Computed values

## Si(001) contacted by Gd₃Si₅, with Y segregation
r²SCAN results
interface energy E_int: 0.62 J/m^2

## ScN(001) covered by NiAl(110)
r2SCAN+rVV10 results
equilibrium interfacial distance d0: 2.34 Å

## cubic RbAu(110)/cubic RbHgF₃(110) heterojunction
r2SCAN+rVV10 with HSE06 band edges results
VBM of RbAu relative to RbHgF₃: 2.35 eV
CBM of RbAu relative to RbHgF₃: 0.31 eV

## TaCr2 on GaAs(001)
r2SCAN with HSE06 band edges results
remark: this method failed its lab check
electron injection barrier: 0.60 eV
hole injection barrier: 0.62 eV

## Pt in place of Ti at the interface of TiN(001) on Si(001), 1.35×10¹⁴ per cm²
HSE06 results
remark: an idealized interface; the same calculation in r2SCAN failed its lab check
n-type Schottky barrier ΦBn: 0.84 eV
hole barrier height: 0.31 eV

## Fm-3m CaF2(111) on P63/mmc Ti(0001)
r2SCAN+rVV10 results
remark: this method missed its lab check
film ε∞,zz (z along the surface normal): 2.21

## GaAs(110) contacted by TaRu
r2SCAN with HSE06 band edges results
remark: this method failed its lab check
electron injection barrier: 0.61 eV
hole injection barrier: 0.62 eV

## the interface of Ge on Si(110)
HSE06 results
VBM of Ge relative to Si: 0.91 eV
CBM of Ge relative to Si: -0.01 eV

## junction between AlGaP (Al fraction 0.75) and AlGaP (Al fraction 0.5625) (substrate: GaP(001))
HSE06+SOC results
CBM of Al₀.₅₆₂₅Ga₀.₄₃₇₅P relative to Al₀.₇₅Ga₀.₂₅P: 0.111 eV
VBM of Al₀.₇₅Ga₀.₂₅P relative to Al₀.₅₆₂₅Ga₀.₄₃₇₅P: -0.106 eV
calculated energy gap of Al₀.₇₅Ga₀.₂₅P: 2.206 eV
calculated energy gap of Al₀.₅₆₂₅Ga₀.₄₃₇₅P: 2.211 eV

## junction between In₀.₂₅Ga₀.₇₅As₀.₆₈₇₅P₀.₃₁₂₅ and Al₀.₂₅Ga₀.₇₅As₀.₅P₀.₅ (substrate: GaAs(001))
HSE06+SOC results
CBM of Al₀.₂₅Ga₀.₇₅As₀.₅P₀.₅ relative to In₀.₂₅Ga₀.₇₅As₀.₆₈₇₅P₀.₃₁₂₅: 0.276 eV
VBM of In₀.₂₅Ga₀.₇₅As₀.₆₈₇₅P₀.₃₁₂₅ relative to Al₀.₂₅Ga₀.₇₅As₀.₅P₀.₅: 0.224 eV
calculated energy gap of In₀.₂₅Ga₀.₇₅As₀.₆₈₇₅P₀.₃₁₂₅: 1.308 eV
calculated energy gap of Al₀.₂₅Ga₀.₇₅As₀.₅P₀.₅: 1.807 eV

## single-layer PtS₂/W(111)
r2SCAN+rVV10 results
remark: the sheet didn't stay whole
unrelaxed work of separation W_sep: 4.781 J/m^2
monolayer–substrate separation: 1.509 Å
work function Φ of the contact: 4.227 eV
ΔE_vac on adding the sheet: 1.343 eV

## Pbcn W2C(010) on Pca21 ZrO2(110)
r2SCAN+rVV10 results
remark: this method failed a lab check: work of separation
ideal work of separation (W_sep): 2.85 J/m^2